Calculated properties

1T-phase WSe2 | rev-vdW-DF2 | density of states within about 0.2 eV of the Fermi level: 0.403 states/eV per atom | mean Fermi velocity: 4.052 10⁵ m/s